- CrFeNi$_6$ (No. 123): PET-OMat-S (machine-learned potential) shear modulus (Hill average) 94.73 GPa, Young's modulus (Hill average) 238.5 GPa, elastic constant C11 241.7 GPa, elastic constant C12 126.8 GPa, elastic constant C13 126.0 GPa, elastic constant C33 244.1 GPa